Computed values

C8H8I4 (space group P21/c, monoclinic) by r2SCAN+rVV10+SOC -> volume 15.1 Å³/atom
ScTiCoZn (space group P4mm, tetragonal) by DFT-r2SCAN -> volume 15.7 Å³/atom
LaLuAl2O6 (space group P-3m1, trigonal), under 10 GPa pressure by DFT-r2SCAN -> volume 11.8 Å³/atom
ordered Cd0.5Hg0.5Se (space group Imma, orthorhombic) by PET-OMAD-S (machine-learned potential) -> volume 22.8 Å³/atom
In2Ga5P7 (space group R3m, rhombohedral) by DFT-PBEsol -> volume 21.6 Å³/atom
Zr6CuSn (space group Pm-3) by AM05 -> volume 20.5 Å³/atom
Zr2WCr2Mo (space group C2/m) by OFR2 -> volume 16.4 Å³/atom
Fe4Ga3Si (space group Im-3m, cubic) by DFT-PBEsol -> volume 11.2 Å³/atom